| compound | symmetry | system | method | result |
|---|---|---|---|---|
| Sn2BaTe3 | P-3m1, no. 164 | +1.2% uniaxial strain along [0001] | GGA-PBEsol | energy relative to the unstrained cell 0.573 meV/atom; uniaxial stress, positive in tension 0.472 GPa |
| ilmenite-type SnCaO3 | - | +1.5% shear strain between [1-100] and [11-20] | rigid-ion Morse (force field) | energy relative to the unstrained cell 0.642 meV/atom; shear stress 1.028 GPa |
| wolframite-type TaGaO4 | - | +2% biaxial strain in the (001) plane | MACE-MPA-0+D3(BJ) (machine-learned potential) | energy relative to the unstrained cell 8.596 meV/atom; mean in-plane stress, positive in tension 6.088 GPa |
| cubic perovskite FeSrO3 | - | +2% biaxial strain in the (001) plane, other dimensions held | PET-OMat-S (machine-learned potential) | energy relative to the unstrained cell 8.463 meV/atom; mean in-plane stress, positive in tension 5.379 GPa |